{"compound": "Ge2Si", "space_group": "C2/m", "system": "under biaxial strain of +1% in the (001) plane, other dimensions fixed", "method": "DFT (PBE)", "strain-induced change in total energy [meV per atom]": 2.386, "⟨σ_∥⟩ (tension positive) [GPa]": 1.650}